Within r²SCAN on r²SCAN+rVV10 geometries, one CO molecule in P-doped silica glass (PSG, atomic P/Si = 1/8, Si₃₂P₄O₇₄ supercell) (at the migration bottleneck of one glass model, inside a ring with 9 Si, 1 P and 10 O members, centred 2.22 Å from the nearest atom before gas insertion, tightest contact 2.46 Å from guest C to host O) (remark: not checked against measurements; the glass is a bond-switching model) is found to have a gas permeation barrier, taken as the maximum insertion energy along the easiest path through the glass with respect to the free gas of 1.19 eV and a migration barrier from the lowest-energy site to the highest saddle point on the most favorable path through the glass of 1.30 eV.
One Ne atom in a-Si:H supercell of composition H₁₂Si₁₀₈ (hydrogen atomic fraction 10%) (bottleneck of one simulation box, all-Si ring of size 16, nearest atom of the unperturbed glass 1.38 Å from the center, minimum guest–host separation r(Ne···H) = 2.00 Å) was studied in PBE0-D3(BJ) on r²SCAN+rVV10 geometries (remark: not checked against measurements; a learned potential made the glass), where its gas permeation barrier, taken as the maximum insertion energy along the easiest path through the glass with respect to the free gas equals 0.96 eV and its migration barrier from the lowest-energy site to the highest saddle point on the most favorable path through the glass equals 0.93 eV.
Within rev-vdW-DF2 on r²SCAN+rVV10 geometries, one Ar atom in organosilica glass (SiCOH) with Si:CH3 = 3:2 (model composition Si₂₇C₁₈O₄₅H₅₄) (at the limiting aperture of a single model cell, centered 1.14 Å from the closest atom of the undeformed glass, with a nearest contact of 2.66 Å from diffusant Ar to network H) (remark: not checked against measurements; the glass is a bond-switching model) is found to have a gas permeation barrier, taken as the maximum insertion energy along the easiest path through the glass with respect to the free gas of 0.75 eV and a migration barrier from the lowest-energy site to the highest saddle point on the most favorable path through the glass of 0.88 eV.
Within PBE0-D3(BJ) on r²SCAN+rVV10 geometries, one N2 molecule in a-SiOCN (11 at.% H, Si₄₀O₄₀N₁₈C₁₀H₁₄ supercell) (at one cell's bottleneck, in a ring of 11 Si, 2 C, 2 N and 7 O atoms, centred 2.24 Å from the nearest atom of the undisturbed glass, closest contact N to H 2.41 Å) (remark: not checked against measurements; the glass is a bond-switching model; for the intact gas, which may also react with the glass) is found to have a gas permeation barrier, taken as the maximum insertion energy along the easiest path through the glass with respect to the free gas of 0.18 eV and a migration barrier from the lowest-energy site to the highest saddle point on the most favorable path through the glass of 0.48 eV.